{"formula": "ordered In0.875Al0.125As", "sg": "F-43m", "xc": "r2SCAN+rVV10", "lowest phonon frequency among zone-center optical and cell-doubling modes (dispersion-corrected r2SCAN) [cm⁻¹]": 37}
{"formula": "In5As3Se3", "sg": "Pmm2", "xc": "r2SCAN+rVV10", "lowest phonon frequency among zone-center optical and cell-doubling modes (dispersion-corrected r2SCAN) [cm⁻¹]": 10}